Computed values

tetragonal Ca2AgZn4Al3 (space group P-4m2); r²SCAN; formation energy -0.2 eV/atom
orthorhombic LaRhSi (space group Pnma); r²SCAN; nearest neighbours (Rh–Si) 2.42 Å; nearest neighbours (La–Rh) 3.01 Å